Computed values

| crystal | system | functional | magnetic moment within the SiF3's atomic spheres (at 14.8 fs) [μB] | magnetic moment within the SiF3's atomic spheres (at 29.8 fs) [μB] | magnetic moment within the SiF3's atomic spheres (at 46.3 fs) [μB] | magnetic moment within the SiF3's atomic spheres (at 65.8 fs) [μB] | magnetic moment within the SiF3's atomic spheres (at 91.3 fs) [μB] | magnetic moment within the SiF3's atomic spheres (at 125.8 fs) [μB] |
|---|---|---|---|---|---|---|---|---|
| Si(110), with one H on each top Si atom, then modified (added HF: 4.8 per nm²) | recoil ejection of SiF3 from the surface, kick along the outward normal to the group SiF3 as a whole, which has 1 Si-Si bond to the surface and whose Si lies 1.43 Å below the highest atom, 1.25 nm² cell at 0 K, one trajectory after a recoil of 5.905 eV | r2SCAN molecular dynamics | 0.00 | 0.00 | 0.00 | 0.00 | 0.00 | 0.00 |